Computed values

At the r²SCAN on r²SCAN+rVV10 geometries level, intact adsorbed MeSH on Ge(100)-p(2×2) (clean, buckled dimers) (adsorbed at an areal density of 0.78/nm²) shows a change in the vacuum energy level from the adsorbate-free to the adsorbate-covered surface of -0.53 eV.

At the RPBE ΔSCF on r²SCAN+rVV10 geometries level, a surface W atom (bonded to 10 W, and to 2 C and W of the adsorbate; level with the adsorbate-free surface's top heavy atom) beside the adsorbed product of the step W(CO)5* → W(CO)4* + CO* (earlier: W(CO)6 dissociates at its bond to CO) on bare W(110) (coverage 0.88 per nm²) (remark: its lab check passed, but had no case like this; the product may have lower forms) shows a binding energy of the W 4f7/2 photoemission line (zero at the Fermi level, calibrated using one measured line) of 31.23 eV and an EB(W 4f7/2) − EB(substrate W 4f7/2) of -0.16 eV.

According to PBE0-D3(BJ)//ωB97X-D3(BJ), the gas-phase ion-pair formation e⁻ + CrCp(OH) → Cr(OH)⁺ + Cp⁻ + e⁻ (remark: not checked against measurements) has a thermodynamic energy threshold E_thr at 0 K of 9.11 eV.

At the r2SCAN level, arsenic substituting for selenium in sphalerite ZnSe (most stable geometry for each charge state) (remark: not checked against measurements) shows a relaxation volume at charge -1, Fermi level at the top of the valence band of -0.1 Å^3, a defect relaxation volume in charge state -1 at EF = E_CBM of -10.7 Å^3, a strain derivative of the defect formation energy, dE_f/dε, for biaxial tension in the (001) plane, q = -1, EF at the VBM of 0 meV/% and a strain sensitivity of the charged-state formation energy at the VBM, q = -1, uniaxial tensile stress along [110], signed per unit tensile strain of 0 meV/%.

According to BEEF-vdW on rev-vdW-DF2 geometries, an ordered monolayer of the carboxylic acid C8H8O2 (R-COOH → RCOO* + H*, R = benzyl, H* on a surface anion) on clean GaN(10-10) surface (molecules packed at 2.43 per nm², 2 to a cell) (remark: not checked against measurements) has a reaction energy per molecule relative to the uncoated surface and gas-phase molecules (negative = favorable) of -3.48 eV.

At the r²SCAN with half a core hole level, an O atom (neighbours Zn at 1.98 Å (which has 4 O), In at 2.11 Å (5 O), In at 2.11 Å (6 O)) in a-In–Ga–Zn–O with cation ratio In:Ga:Zn = 2:3:1 (defect-free, melt-quenched sample 8, broadened by 1 eV, energy scale aligned to the experimental peak of ZnO) (remark: not checked against measurements; a learned potential made the glass) shows an O K-edge σ_abs at peak 1 of 5 of 1.00 Mb, a maximum cross-section σ_max of O K-edge absorption peak 2 of 5 of 0.88 Mb, a σ_peak (O K-edge XAS, peak 3 of 5) of 0.90 Mb, an O K-edge absorption cross section at the 4th of 5 peaks of 0.74 Mb and an O K-edge absorption cross section at the 5th of 5 peaks of 0.43 Mb.

According to rev-vdW-DF2, Ir(cyclo[CH2CH2CHCHCH2CHCHCH])(MeCp) adsorbed on Ir(100) (remark: an adsorbate's ring lies on the surface, and has nearly left its metal; close to its periodic image, so may depend on the cell's size) has a total net Bader charge summed over the adsorbate atoms of -0.29 e, a ΔΦ_ads at an area of 1.86 nm² per adsorbate of -1.36 eV and a highest unscaled harmonic adsorbate frequency ω_max of 3039 1/cm.

According to HSE06 on r²SCAN+rVV10 geometries, sphalerite-structure ZnO:(Li,In) with 16.7 at.% Li and 16.7 at.% In relative to all cations (σ = 0, single SQS configuration, Zn32Li8In8O48) (remark: this method missed its lab check) has a calculated band gap Eg (counting any defect levels) of 2.12 eV.

At the r2SCAN level, bismuth substituting for lanthanum in hexagonal La2O3 (P-3m1) (total magnetization (μB): 1 for q = -1, 0 for q = -2) (remark: one charge is never the lowest (negative U); the same atoms are lower as another defect; such energies were too low in their lab check) shows a vertical absorption energy for exciting an electron from the defect at charge -2 to the conduction band of 2.20 eV.

At the r²SCAN ΔSCF on r²SCAN+rVV10 geometries level, a C atom (in C6H4N3; bonded to H and 2 C; one of 4 alike) of reacted benzotriazole (split into C6H4N3 (on Hf) and H (on O)) on clean (-111) face of HfO2 in the monoclinic phase (adsorbed at an areal density of 0.76/nm²) (remark: not checked against measurements; other products may be lower) shows a core-level C 1s binding-energy shift (relative to C bonded to H and 2 C in gaseous benzotriazole, a mean over 4 such atoms) of -0.85 eV, an initial-state part of the C 1s shift (relative to C bonded to H and 2 C in gaseous benzotriazole, a mean over 4 such atoms) of 0.21 eV and a final-state (screening) part of the C 1s shift (relative to C bonded to H and 2 C in gaseous benzotriazole, a mean over 4 such atoms) of -1.06 eV.

At the r²SCAN molecular dynamics level, one impact of a neutral 15 eV Ar atom on half-monolayer O on Mo(110), (2×1) structure with O in threefold-coordinated hollow sites (impinging along the normal 0.1 Å from the centre of the widest gap in the top atoms, path 1.57 Å from Mo at depth 0.1 Å and 1.60 Å from Mo at depth 0.1 Å below the top, 0 K substrate) (remark: one trajectory, not a mean) shows an Ar projectile depth at deepest penetration (from the topmost host atom, positive downward) of -0.72 angstrom, a minimum projectile–Mo distance along the trajectory of 1.91 angstrom, a minimum projectile–O distance along the trajectory of 2.63 angstrom, a maximum recoil energy of any Mo target atom of 2.50 eV and a maximum recoil energy of any O target atom of 0.19 eV.

At the harmonic transition-state theory on rev-vdW-DF2 level, the reaction Ru(MeCp)2* → Ru(cyclo[C(CH2)CHCHCHCH])(MeCp)* + H* on Ru(0001) precovered with 10.1 H per nm² (surface cell area 1.59 nm²) (remark: this method missed its lab check on clean surfaces' barriers; the search may have missed a lower arrangement of the layer; may be too fast, as any rise to the separated fragments isn't counted) shows a log10 of the forward rate constant in s⁻¹ at 200 °C of 8.0, a log10 of the forward rate constant in s⁻¹ at 300 °C of 8.9 and a log10 of the forward rate constant in s⁻¹ at 400 °C of 9.5.

At the r2SCAN level, Ge (Fd-3m) doped with 0.781 at.% substitutional Mg (3.4×10²⁰ cm⁻³) (ordered doping, neutral -43m-symmetry centers, lattice parameters constrained to those of the undoped r2SCAN crystal) (remark: not checked against measurements) shows an avg. NN bond length at the Mg atom of 2.526 angstrom, a displacement of the Mg atom from its ideal lattice site of 0.00 angstrom and a mean nearest-neighbour distance at the substitution site in the pristine host of 2.458 angstrom.

According to rev-vdW-DF2, a bilayer of HfSSe (Se-Hf-S from the bottom) on HfSe2 in AbC BcA stacking (sites lettered from the bottom, anions in capitals, strained to a common lattice) (remark: not checked against measurements) has a valence band maximum with respect to the top-surface vacuum level of -5.540 eV and an energy of the conduction band bottom with the top-side vacuum level set to zero of -5.234 eV.

According to B3LYP-D4/C-PCM, the first transition state of Ga-O bond breaking in the aqueous etching of Ga2O3 by HCl (modeled with the GaF2(H2O)-OGa(OH)2(H2O) cluster) (3 further explicit waters, etchant at 1 mol/L, its parts already together, a path on which the metal first binds the new group; at this point: Ga-Cl forms) has a magnitude of the imaginary vibrational frequency of 44 1/cm.

At the r²SCAN on r²SCAN+rVV10 cells level, amorphous ZrSiO4 (remark: a learned potential made the glass) shows a static dielectric constant of 10.43 and an electronic dielectric constant of 3.29.

At the PBEsol level, Ca-doped wurtzite ZnS with Ca on 16.7% of cation sites (no applied stress, one quasirandom Zn40Ca8S48 supercell, lowest-energy route found for polarity inversion of 48 f.u., path unconstrained) (remark: not checked against measurements) shows a polarization switching barrier of 57.7 meV per formula unit.

At the RPBE//rev-vdW-DF2 level, the reaction TiCpCl2* → TiCpCl* + Cl* on Si/Ti-terminated Ti5Si3(0001) (remark: this method puts whole depositions too far uphill; the program warned about an electronic state; an adsorbate's ring lies on the surface, and has nearly left its metal) shows a ΔE_rxn (species adsorbed separately) of -0.51 eV.

At the r²SCAN+rVV10 level, the reaction O-H* + Al(OMe)3 → O-Al(OMe)2* + MeOH (first ligand exchange) on α-Al2O3(0001) hydroxylated to 15.3 bridging OH/nm² (1.37 nm² supercell) (remark: this method missed its lab check on barriers) shows a barrier height ΔE‡ referenced to the adsorbed reactant state of 0.34 eV, a transition-state energy relative to the separated reactants of -2.39 eV and an activation barrier for the reverse reaction, starting from the adsorbed products of 0.28 eV.

According to LAK on r²SCAN geometries, an O atom (bonded to 4 In; 3.63 Å from the defect) at interstitial H (charge -1; as H on metal; nearest metals Ga at 1.6 Å, Ga at 2.9 Å, In at 3.0 Å, Zn at 3.5 Å and Ga at 3.5 Å) in a-In–Ga–Zn–O with cation ratio In:Ga:Zn = 3:2:1 (remark: such values missed their lab check; a learned potential made the glass; usually not the lowest form at this charge) has an electric quadrupole coupling constant C_Q of the O-17 nucleus of 3.02 MHz.

At the DD-r²SCAN level, the vacancy–tin complex (V_In–Sn_Ga) in InGaZnO4 (P2/m) (cation-ordered model, 6-fold O-coordinated In site, mean neighbour distance 2.19 Å, spin moment 2 μB at charge 0 and 1 μB at charge -1) (remark: one charge is never the lowest (negative U); the same atoms are lower as another defect; such values missed their lab check) shows a vertical luminescence energy for conduction-band electron capture, initial defect charge 0 of 1.08 eV, a vertical absorption energy for exciting an electron from the defect at charge -1 to the conduction band of 3.55 eV, a vertical emission energy for radiative hole capture at charge state -1 of 0.54 eV and a vertical hole photoionization energy of the defect in charge state 0 of 3.00 eV.

At the r²SCAN+rVV10 level, the reaction La-O + HCl → La-Cl + H-O of one molecule with one La-O bond in a-LaAlO3 (lanthanum–oxygen bond of 2.7 Å taken as representative, attacked lanthanum with 7 O neighbours, leaving oxygen bonded to 2 Al and 2 La at 77°, 92° and 134° to the bond, in the product) (remark: a learned potential made the glass; other bonds change too; the molecule falls apart with no barrier; the attacked bond doesn't fully break) shows a q_Bader(attacked La) of 2.08 e, a leaving O Bader charge of -1.50 e, a partial charge (Bader) on the molecule's Cl of -0.77 e and a q_Bader(transferred H) of 0.62 e.

At the RPA@PBEsol//r²SCAN+rVV10 level, the reaction O(surface) + 2 HBr(g) → 2 Br(surface) + H2O(g) on initially bare rutile TiO2(110), after replacing 5.2 O per nm² by 2 Br each (1.15 nm² cell) (remark: not checked against measurements; a rebuilt layer, which a real surface needn't reach; sensitive to the slab's thickness) shows a mean differential reaction energy over the range from zero to this coverage of -0.45 eV.

At the HSE06 ΔSCF level, an O atom (bonded to 2 Si at 1.63 to 1.65 Å with an angle of 123°; 3.4 Å from the defect's centre; 0.3 Å into the amorphous SiO2 from the interface) at interstitial H (charge 0; spin moment 1 μB; 0.1 Å into the 4H-SiC from the interface) in a stack of heterostructure of SiO2 on 4H-SiC with (1-100) substrate orientation (remark: atoms' shifts narrowly missed their lab check; one small model of the interface; the mean of any spin-split line) shows an O 1s binding energy shift with respect to the same atom without the defect of -0.02 eV.